Computed values

According to HSE06 on r2SCAN geometries, an O atom (bonded to 2 In, 1 Ga and 1 Zn; 3.94 Å from the defect) at an O vacancy holding one H (charge -1; as H on metal; the missing O was bonded to 1 Ga and 2 Zn; nearest metals Zn at 1.4 Å, Ga at 1.8 Å, Zn at 2.0 Å, Zn at 3.4 Å and In at 3.6 Å) in amorphous In-Ga-Zn-O (In:Ga:Zn = 1:1:4) (remark: such values missed their lab check; a learned potential made the glass; it may ionize in a larger cell; metals trap two of the electrons, and in HSE06 such forms are almost never as stable as charge +1) has a C_Q(¹⁷O) of 3.78 MHz.
According to PBEsol on r2SCAN geometries, Ag migration by the vacancy mechanism in Ta2AlC (P63/mmc) (on Al's site, paired with a vacancy of Al) (remark: not checked against measurements; activation energies built on it missed their lab check) has an Em in the (001) plane of 0.69 eV and a maximum saddle-point energy of the dopant-moving jumps, with the lowest dopant–vacancy pair as zero of 0.62 eV.
At the PBE0-D3(BJ)//ωB97X-D3(BJ) level, gas-phase abstraction from Zn(CH3)2 by atomic chlorine to form Zn(CH2)(CH3) and HCl shows a ΔrH(298 K) of -15.3 kJ/mol.
At the optB88-vdW//rev-vdW-DF2 level, the splitting of H2* into 2 H* on Al3Sc(111) terminated by both Al and Sc, with CH3 precoverage of 8.6 per nm² (1.16 nm² cell) (remark: the same calculation in rev-vdW-DF2 missed its lab check on clean surfaces' barriers) shows an intrinsic activation energy of the surface step, from the adsorbed reactant of 0.64 eV, a reverse activation barrier from the separately adsorbed products of 1.29 eV and an ETS relative to the gas-phase reactant of 0.55 eV.
According to ωB97M-V/SMD//B3LYP-D4, the intermediate in the aqueous oxidation of the Si-H bond of Si(SiH3)2F-H (a cluster model of silicon) by H2O2 with F⁻ (3 further explicit waters, etchant at 1 mol/L, its parts already together, multistep oxidation; at this point: adduct) has a Wiberg bond order between the central Si and the leaving H of 0.91, an IAO partial charge of the central Si of 0.75 e, an IAO-derived partial atomic charge on the H being displaced of -0.17 e and a Wiberg bond index (WBI) for the new Si-O bond of 0.36.
According to ωB97M-V/SMD//B3LYP-D4, the second transition state in the aqueous cleavage of the Si-O bond of Si(OH)2-O in the ring Si(OH)2O(SiH2O)4 (a cluster model of SiO2) by OH⁻ with N(CH3)4⁺ (3 further explicit waters, etchant at 1 mol/L, its parts already together, associative path; at this point: Si-O breaks) has a Wiberg bond order between the central Si and the leaving O of 0.21, an IAO partial charge of the central Si of 1.87 e and an IAO-derived partial atomic charge on the O being displaced of -1.02 e.
At the HSE06 + transition-state theory with r2SCAN prefactors level, interstitial H in a non-crystalline In-W-Zn mixed oxide (In:W:Zn = 3:1:2 by moles of metal) (155-atom sample no. 3) (remark: a learned potential made the glass; the activation energy is too high, to judge by measurements on In-Ga-Zn oxides) shows an activation energy of the defect diffusion coefficient, charge +1, 100–400 °C of 1.27 eV and a log10 of the diffusion prefactor in cm²/s (charge +1, 100 to 400 °C) of -1.2.
At the PBEsol (partly with r2SCAN force constants) + T-matrix and Boltzmann transport level, Al at an interstitial site in Si (charge +2, 1 unpaired electron, no free-carrier scattering) (remark: the same calculation in r2SCAN missed its lab check on dopants that give free carriers; leaves out scattering by the defect's spin or reorientation) shows a κL at 300 K with 1 × 10¹⁷ defects/cm³ of 131 W/(m K), a lattice thermal conductivity κL (300 K, 1e18 defects/cm³) of 130 W/(m K), a kL (300 K, defect conc. 1e19 cm⁻³) of 123 W/(m K), a lattice contribution to the thermal conductivity at 300 K with 1 × 10²⁰ defects per cm³ of 92.3 W/(m K) and a phonon heat conductivity for 1 × 10²¹ defects per cubic centimeter at 300 K of 47.3 W/(m K).
According to PW6B95-D3(BJ)//ωB97X-D3(BJ), gas-phase ligand exchange between NbCl5 and Ga(CH3)3 to form Nb(CH3)Cl4 and Ga(CH3)2Cl (remark: not checked against measurements) has a ΔrH(298 K) of -30.6 kJ/mol.
According to transition-state theory on HSE06-D3(BJ)//r2SCAN+rVV10, the reaction O-H* + ZrBr4 → O-ZrBr3* + HBr (first ligand exchange) on hydroxylated monoclinic ZrO2(-111) surface with a bridging OH density of 4.5 nm⁻² (1.33 nm² cell) (remark: r2SCAN+rVV10 missed its lab check on barriers; the products lie above the transition state; this method's largest rise lies between other states) has a log k (base 10, s⁻¹) referenced to the adsorbed state, T = 100 °C of 2.4, a log k (base 10, s⁻¹) referenced to the adsorbed state, T = 200 °C of 4.4, a log k (base 10, s⁻¹) referenced to the adsorbed state, T = 300 °C of 5.8 and a log k (base 10, s⁻¹) referenced to the adsorbed state, T = 400 °C of 6.7.
According to RPBE//r2SCAN+rVV10, the removal of one surface atom as TiF4(g) on (101) face of fluorinated anatase TiO2 (terminal F: 5.2 per nm², bridging F: 5.2 per nm²) after 5.2 O per nm² were each replaced by 2 F atoms (1.16 nm² cell) (remark: not checked against measurements; a rebuilt layer, which a real surface needn't reach; an upper bound) has a lowest removal energy found among the sites, with any ligands supplied by the surface of 1.35 eV.
At the r2SCAN meta-GGA level, tetragonal SiO2 (P42/mnm) (rutile-type structure, in tension along [100], other stresses relaxed) shows a ρv² of the slowest elastic wave at 10% elongation of 117.7 GPa.